When the Cl–N complex (Cl(O)–N(O)) in baddeleyite (ZrO2) (charge +3, spin 1/2, on the O site with 3 Zr at a mean 2.09 Å and the O site with 3 Zr at a mean 2.09 Å, about C1 symmetry, nucleus: Zr with 6 O at 2.07 to 2.34 Å and 1 N at 2.26 Å, 2.26 Å from the atom with the most spin) is calculated with PBEsol on HSE06 geometries, the quadrupole coupling eQVzz/h of ⁹¹Zr is 29.6 MHz and the net spin on the atom (in its Voronoi cell) is -0.002 electrons.

When a surface W atom (bonded to 10 W, and to Cl of the adsorbate; 0.1 Å above the adsorbate-free surface's top heavy atom; one of 2 alike) beside intact adsorbed Si(nPr)Cl3 on bare W(110) (coverage 0.88 per nm²) is calculated with r²SCAN on r²SCAN+rVV10 geometries (remark: at best metastable, as a reacted form is lower), the Bader charge of W (ground state) is 0.06 e and the Bader charge of W (with the core hole, counting its charge) is -0.51 e.

When a free-standing (100) film of 6 cation layers cut from polar orthorhombic (Pca21) Hf0.5Zr0.5O2 (polar axis c, Hf and Zr in alternate planes, with 1 × (O replaced by 2 Cl) on each face per 26 Å² cell) is calculated with r²SCAN on r²SCAN+rVV10 geometries (remark: not checked against measurements; the bare film is only metastable), the energy change from the bare film (per O replaced by 2 Cl, taking up HCl and giving off H2O, negative if favorable) is -0.837 eV.

We ran PBEsol on the close-packed step edges (alternating A/B) on the (0001) face of Co in P63/mmc (unreconstructed, one layer high, from the vicinal (0 1 -1 10) surface with terraces 10.6 Å wide, with two sorts of step in turn, for the Co atom with 10 neighbours within 2.92 Å) and found that its outward displacement from the bulk site (normal to the vicinal surface) is 0.06 Å, its mean change in its bond lengths from the bulk is 0.1 %, its centre of its occupied d states (relative to the Fermi level) is -2.09 eV and its atomic magnetic moment is 1.68 μB.

When the decomposition of Ti(CH3)Cl3* into Ti(CH2)Cl3* and H* over Si-terminated C54 TiSi2(111) with CH3 preadsorbed at 8.8 × 10¹⁴ cm⁻² (1.36 nm² cell) is calculated with optB88-vdW//rev-vdW-DF2 (remark: the same calculation in rev-vdW-DF2 missed its lab check on clean surfaces' barriers; the surface itself rearranges; an adsorbed state may be short-lived; it may split as it lands; the layer rearranges into a higher form than its reference, and a lower one may exist; may include a further rebuilding of the surface), the activation barrier from the adsorbed reactant is 2.33 eV.

When HfO2 in Pca21 (polar orthorhombic structure, axes b < c < a, in tension along [010], other stresses relaxed) is calculated with PBEsol, the true tensile stress (at 1% tensile strain) is 3.28 GPa, the true tensile stress (at 2.5% tensile strain) is 8.26 GPa, the true tensile stress (at 5% tensile strain) is 16.8 GPa, the true tensile stress (at 7.5% tensile strain) is 25.0 GPa, the true tensile stress (at 10% tensile strain) is 32.4 GPa and the true tensile stress (at 12.5% tensile strain) is 38.3 GPa.

When vacancy-compensated Ca-doped Pca2₁ HfO2, Ca on 6.25% of cation sites and vacancies on 3.12% of O sites (clamped to the polar phase's (001) plane at +2% biaxial strain, in its own lowest orientation, one quasi-random Hf30Ca2O62 cell) is calculated with r²SCAN+rVV10, the volume per cation site is 34.04 Å³ and the mean in-plane stress (positive if tensile) is 4.9 GPa.

When interstitial O near the interface of monoclinic HfO2(001) on amorphous SiO2 (2.3 Å into the monoclinic HfO2 from interface 2, bonded to 3 Hf at charge 0, bonded to 3 Hf at charge -2) is calculated with HSE06 (remark: one site in one model; the defect moves or rebonds away from this site; its depth differs with its charge; this method missed its lab check), the transition level above valence band of monoclinic HfO2 (0/-2) is 2.14 eV, the transition level below conduction band of monoclinic HfO2 (0/-2) is 3.54 eV, the transition level above valence band of amorphous SiO2 (0/-2) is 2.74 eV and the transition level below conduction band of amorphous SiO2 (0/-2) is 4.73 eV.

When a freestanding [110]-oriented nanowire, 0.65 nm in diameter, of Pt2Si in I4/mmm (12 atoms per repeat, as Pt8Si4) is calculated with RPBE on rescaled r²SCAN geometries (remark: partly reconstructed from the ideal cut), the density of states at the Fermi level (broadened, with the Fermi level inside its gap) is 0.303 states/(eV atom).

When a Ga atom (with a share of the trapped electrons; neighbours O at 1.90, 1.98, 2.03 and 2.18 Å; nearest metal Ga at 2.53 Å; 1.55 Å from the defect) at an O vacancy with one H 2.6 Å away (charge -1; as H on metal; the missing O was bonded to 3 Ga; the metals nearest to the vacant site are Ga at 1.4 Å, Ga at 1.6 Å, Ga at 2.2 Å, Ga at 3.4 Å and Zn at 3.4 Å) in amorphous Ga-Zn oxide (Ga:Zn = 2:1) is calculated with HSE06 on r²SCAN geometries (remark: such values missed their lab check; a learned potential made the glass; metals trap two of the electrons), the quadrupole coupling C_Q of ⁷¹Ga is -18.6 MHz and the field-gradient asymmetry η is 0.49.

When an O vacancy (2.0 Å into the monoclinic HfO2(001) from the electrode's outer plane; nearest its centre are N at 0.2 Å, Hf at 2.0 Å and Hf at 2.0 Å) in a stack of m-HfO2(001) between two TaN(001) contacts is calculated with PBEsol on r²SCAN geometries (remark: atoms' shifts narrowly missed their lab check; one small model of the interface; the stack has a lower, rebuilt form; atoms move off their sites), the initial-state O 1s binding-energy shift caused by the defect (one atom 3.0 Å from the defect's centre) is -0.01 eV, the initial-state N 1s binding-energy shift caused by the defect (one atom 3.0 Å from the defect's centre) is -0.08 eV, the initial-state N 1s binding-energy shift caused by the defect (one atom 3.2 Å from the defect's centre) is -0.11 eV, the initial-state O 1s binding-energy shift caused by the defect (one atom 3.2 Å from the defect's centre) is -0.15 eV, the initial-state Hf 4f binding-energy shift caused by the defect (one atom 3.3 Å from the defect's centre) is -0.02 eV and the initial-state O 1s binding-energy shift caused by the defect (one atom 3.3 Å from the defect's centre) is -0.09 eV.

We ran r²SCAN on SiC in P63mc (wurtzite structure, in shear on (10-10) along [-12-10], other stresses relaxed) and found that its true shear stress (at 21% shear strain) is 36.4 GPa, its true shear stress (at 24.5% shear strain) is 38.9 GPa, its true shear stress (at 28% shear strain) is 40.0 GPa, its true shear stress (at 31.5% shear strain) is 39.5 GPa and its true shear stress (at 35% shear strain) is 37.2 GPa.

We ran HSE06 at r²SCAN's lattice on the Al–N complex (Al(La)–N(O)) in A-type La2O3 (charge +4, at a 4-fold site of O, C1 symmetry, local vibrational mode: the 3rd highest of 6, mainly a stretch of O-Al) (remark: its lab check passed, but had no case like this) and found that its harmonic wavenumber is 762 cm-1.

We ran ωB97M-V/C-PCM//B3LYP-D4 on the Si–N bond-breaking reaction between OH⁻ and a cluster mimicking silicon nitride (Si(OH)3-NHSiF3) under aqueous conditions (3 further explicit waters, etchant at 1 mol/L, associative path) (remark: this method missed its lab check) and found that its Gibbs energy of the reactant complex relative to the separated reactants (25 °C) is -26.9 kJ/mol, its Gibbs energy of the first transition state relative to the separated reactants (Si-O forms and H transfer, 25 °C) is 28.6 kJ/mol, its Gibbs energy of the intermediate relative to the separated reactants (adduct, 25 °C) is -3.7 kJ/mol and its Gibbs energy of the product complex relative to the separated reactants (25 °C) is -43.3 kJ/mol.

When gaseous AgCl(PH3) (name: chloro(phosphine)silver) is calculated with binary-encounter-Bethe (BEB) theory on G0W0 levels//ωB97X-D3(BJ) (remark: not checked against measurements), the total electron-impact ionization cross section at 70 eV is 14.4 Å², the total electron-impact ionization cross section at 100 eV is 13.9 Å², the total electron-impact ionization cross section at 200 eV is 11.0 Å², the total electron-impact ionization cross section at 500 eV is 6.51 Å² and the total electron-impact ionization cross section at 1000 eV is 3.96 Å².

We ran r²SCAN+rVV10 on r²SCAN geometries on the recoil ejection of AlF from the surface of rearranged form of amorphous Al2O3 with F, then modified (O replaced by 2 F: 1.8 per nm²) (kick along the outward normal to the group AlF as a whole, which has 1 Al-O and 3 Al-F bonds to the surface and whose Al lies 1.46 Å below the highest atom, 1.11 nm² cell at 0 K) (remark: not checked against measurements; a learned potential made the glass) and found that its frozen-atom removal energy (to take neutral AlF far away with every atom frozen) is 12.69 eV.